According to r²SCAN+rVV10 on rescaled PBEsol geometries, Si atom adsorption on the (111) surface of Cu (Fm-3m, #225) (Si adsorbed mid-terrace on unreconstructed vicinal (332), coordinated to 3 terrace Cu, close-packed B-type steps (triangular microfacet), terrace width 11.7 Å, one Si per 7.6 Å of step) (remark: not checked against measurements) has a relative energy ΔE with respect to the most favorable terrace site of 0.03 eV.